First-principles data

* NbAu2Zn3 (P4/mmm), neutral Nb vacancy, 24-atom cell, from the pure elements: PBEsol E_f 1.99 eV
* trigonal Al3As4Ga3Sb2 (P3m1), neutral Sb_i, 48-atom host supercell, chemical potentials taken from the elemental phases: BEEF-vdW (remark: doubtful: it includes the strain energy of another functional's geometry) E_f 4.12 eV
* tetragonal BC2LaY (I4mm), neutral B_C (site 2 of 2), 25-atom host supercell, chemical potentials taken from the elemental phases: PET-OMAD-S (machine-learned potential) E_f 0.55 eV
* rhombohedral AsSc2Sn (R-3m), neutral Sc_Sn, 28-atom host supercell, chemical potentials taken from the elemental phases: r2SCAN E_f 2.12 eV
* Al2BAs3 (Imm2), neutral B interstitial, 30-atom cell, from the pure elements: HSE06 (remark: doubtful: it includes the strain energy of another functional's geometry) E_f 2.43 eV
* rhombohedral MoNb3S7Se (R3m), neutral Va_S (site 4 of 7), 36-atom host supercell, chemical potentials taken from the elemental phases: rVV10 E_f 2.44 eV
* trigonal GeSi (P3m1), neutral Ge_Si, 36-site supercell, μ_Si at the Si-rich limit: MS2 (remark: doubtful: it includes the strain energy of another functional's geometry) E_f -0.11 eV
* trigonal HfMoN4Ti2 (P-3m1), neutral Hf_Ti, 32-atom host supercell, chemical potentials taken from the elemental phases: rMS-RPBEl (remark: doubtful: it includes the strain energy of another functional's geometry) E_f 0.43 eV